Simulation summary

* strained Si(001)-2x1:H (−3.0% in-plane, negative for compression), neutral Te atom on Si's site, lateral cell area of 2.22 nm²: RPBE//r2SCAN+rVV10 (remark: r2SCAN+rVV10 missed its lab check; includes a rearrangement of the surface) segregation energy from the ninth atomic layer to the third atomic layer (under a dimer row) (negative if favourable) -0.34 eV
* clean Si(001)-2×1, with its top layer of As, neutral Ga atom on Si's site, 2.36 nm² cell: r2SCAN+rVV10 (remark: this method missed its lab check; includes a rearrangement of the surface) segregation energy from the ninth atomic layer to the third atomic layer (under a dimer row) (negative if favourable) 0.15 eV